surface reaction AlH(CH3)2(ads) → Al(CH3)2(ads) + H(ads) on IrAl(110) (Al/Ir termination, Al precoverage 3.9 nm⁻²), supercell area of 1.02 nm²
functional: harmonic transition-state theory on rev-vdW-DF2
remark: this method missed its lab check on clean surfaces' barriers; it may split as it lands; no saddle was found on the path
decadic logarithm of the forward rate coefficient in s⁻¹ at 200 °C: 11.0
decadic logarithm of the forward rate coefficient in s⁻¹ at 300 °C: 11.6
decadic logarithm of the forward rate coefficient in s⁻¹ at 400 °C: 12.1

Cd-substituted InAlP2 (P-4m2, 3.12% of Al atoms replaced, dopant density 3.4×10²⁰ cm⁻³), ordered alloy, periodic dopants in charge state q = 0, undoped lattice parameters from r2SCAN, w/o SOC
functional: r²SCAN
remark: not checked against measurements
energy of the VBM above the Fermi level for the undoped host at the same hole concentration, assuming rigid bands: 0.151 eV
DOS at the Fermi level in the rigid-band approximation (undoped host, same hole density): 4.2e+21 per eV per cm³